DFT results

We ran r2SCAN+rVV10 on Rh on Sb's site in orthorhombic Sb2Se3 in Pnma (on the 4c site with 5 Se neighbours at a mean 2.84 Å) (remark: this charge state isn't settled) and found that its nearest-neighbour distance dNN of Rh (neighbour: Se), charge +2 is 2.45 Å, its off-centre displacement of the Rh atom at charge +2 is 0.39 Å, its nearest-neighbour distance dNN of Rh (neighbour: Se), charge 0 is 2.37 Å, its off-centre displacement of the Rh atom at charge 0 is 0.30 Å, its nearest-neighbour distance dNN of Rh (neighbour: Se), charge -4 is 2.44 Å and its off-centre displacement of the Rh atom at charge -4 is 1.90 Å.